First-principles data

Task: estimate the GGA-PBEsol result for MnFeCo3PtNi2 (P2/m) (remark: doubtful: it relaxed to a cell whose proportions differ from the given one's by over 8%).
Answer: bulk modulus 195 GPa